Simulation summary

Task: estimate the DFT (LDA) result for a 2D sheet of GaInSe2 [R3m] (number of layers: 3) (remark: doubtful).
Answer: E_vac − E_VBM 5.77 eV